Calculated properties

r²SCAN+rVV10 run on hydroxylated bixbyite Y2O3(111), with 3.1 bridging OH per nm², reaction O-H* + YCp3 → O-Y(C5H5)2* + CpH (first ligand exchange), 1.94 nm² cell finished: Y-O bond length of the newly formed bond in the product = 2.36 Å
r²SCAN+rVV10 run on ordered Ga0.5Al0.5Sb (space group P-4m2), Ca_Al defect, ordered alloy finished: nearest-neighbour Ca–Ga distance, charge state 0 = 2.95 Å, calcium displacement from the lattice site in the 0 charge state = 2.28 Å, nearest-neighbour Ca–Sb distance, charge state -1 = 2.96 Å, calcium displacement from the lattice site in the -1 charge state = 2.30 Å